DFT (r2SCAN) predicts that orthorhombic Mg₅Cu₃ (Cmmm) has an electronic density of states near the Fermi level (within about 0.2 eV) of 0.294 states/eV per atom.

DFT (r2SCAN) predicts that hexagonal CsBrCl₂ (P6₃/mmc) (+3% biaxial strain parallel to (0001)) (remark: doubtful) has a hole effective mass (harmonic mean over directions) of 2.304 mₑ.